GaOCl (Pca21) by HSE06+D3 => calculated E_g (direct) 4.37 eV, crystal density 3.42 g/cc, energy relative to the most stable decomposition products -2 meV/atom
RaBa (Pm-3m) by DFT-r2SCAN => minimum plasma energy ħω_p over all directions 2.93 eV, maximum plasma frequency over all directions 2.93 eV, root mean square Fermi velocity 4.61 10⁵ m/s, ρλ figure of merit 27.1 10⁻¹⁶ Ω m², ρλ figure of merit along the optimum axis 27.1 10⁻¹⁶ Ω m², ρ_0λ along the worst transport axis 27.1 10⁻¹⁶ Ω m²
cubic Nb4Mo3Pd (Im-3m) by r2SCAN+rVV10, for the best-conducting or the mean polarisation => first plasmon energy E_p (best-conducting or mean polarisation) 11.33 eV
tetragonal Li3SnBi2 (P4/mmm) by r2SCAN+rVV10 => net magnetization 0.0 μ_B/atom